Calculated properties

NH2/H-terminated GaN(10-10), with one NH2 per surface Ga and one H per surface N, reaction N-H* + Hf(NMe2)4 → N-Hf(NMe2)3* + HNMe2 (first ligand exchange), A = 0.99 nm² per surface cell by HSE06-D3(BJ)//r2SCAN+rVV10 (remark: not checked against measurements) -> adsorption energy before reaction (negative if bound) -1.23 eV, reaction energy (from the separated reactants to the separated products) -0.98 eV, reaction energy (from the separated reactants to the separated products, at the best site found) -1.06 eV, reaction energy (from the separated reactants to the adsorbed products, before desorption) -1.13 eV, desorption energy of the gaseous product 0.15 eV